Simulation summary

Nb$_3$AsSe$_3$ in P6$_3$/m, #176
functional: r²SCAN
wavelength of the reflectance dip: 390 nm
reflectance at the dip minimum: 31 %

intermetallic HfNbMoIr in F-43m, #216
functional: r²SCAN
wavelength of the reflectance dip: 600 nm
reflectance at the dip minimum: 56 %

Cu5Zn3 in P4/mmm
functional: r²SCAN
wavelength of the reflectance dip: 400 nm
reflectance at the dip minimum: 31 %

intermetallic Pr$_2$Pd$_2$Cd in P4/mbm, #127
functional: r²SCAN
wavelength of the reflectance dip: 460 nm
reflectance at the dip minimum: 46 %

intermetallic YPt$_2$In$_3$ in P6/mmm, #191
functional: r²SCAN
wavelength of the reflectance dip: 600 nm
reflectance at the dip minimum: 44 %

intermetallic Ba$_2$Sr$_2$Pt$_3$ in C2/m, #12
functional: r²SCAN
wavelength of the reflectance dip: 610 nm
reflectance at the dip minimum: 32 %

Sc2Pd4GaAl in P-3m1
functional: r²SCAN
wavelength of the reflectance dip: 560 nm
reflectance at the dip minimum: 35 %

Yb2InGe2 in P4/mbm
functional: r²SCAN
wavelength of the reflectance dip: 390 nm
reflectance at the dip minimum: 46 %

intermetallic LaPd$_5$ in Cmmm, #65
functional: r²SCAN
wavelength of the reflectance dip: 450 nm
reflectance at the dip minimum: 44 %

intermetallic TiNbNi$_2$ in P4/mmm, #123
functional: r²SCAN
wavelength of the reflectance dip: 520 nm
reflectance at the dip minimum: 45 %

YSc2AgC in P4/mmm
functional: r²SCAN
wavelength of the reflectance dip: 660 nm
reflectance at the dip minimum: 42 %

intermetallic Na$_3$Tl$_5$ in I4/mmm, #139
functional: r²SCAN
wavelength of the reflectance dip: 460 nm
reflectance at the dip minimum: 75 %

intermetallic Ti$_2$WPt in P4/mmm, #123
functional: r²SCAN
wavelength of the reflectance dip: 400 nm
reflectance at the dip minimum: 45 %

Cr$_2$O$_3$F in Imma, #74
functional: r²SCAN+U
wavelength of the reflectance dip: 630 nm
reflectance at the dip minimum: 11 %

MoPt2 in Immm
functional: r²SCAN
wavelength of the reflectance dip: 690 nm
reflectance at the dip minimum: 60 %

tetragonal SmPt2Ge2 in P4/nmm
functional: r²SCAN
wavelength of the reflectance dip: 500 nm
reflectance at the dip minimum: 35 %